| Crystal | Symmetry | System | Method | Lowest optical phonon at the zone centre (negative if imaginary) [cm⁻¹] |
|---|---|---|---|---|
| GaBAsSb | R3m | +2.4% (0001) biaxial strain, out-of-plane dimension fixed | PBEsol | 71.06 |
| TiNbCu2 | Pmmm | - | PBEsol | 125.1 |
| P-Ti₃AlC | - | - | PBE | 222.1 |
| γ-titanium monoaluminide | - | -1.5% equibiaxial strain in (001) | r2SCAN | 276.7 |